Simulation summary

optB88-vdW run on Hf₂TiN₃ [Immm] (remark: doubtful: it includes the strain energy of another functional's geometry) finished: energy of mixing from HfN and TiN in the Fm-3m structure = 13.17 meV/atom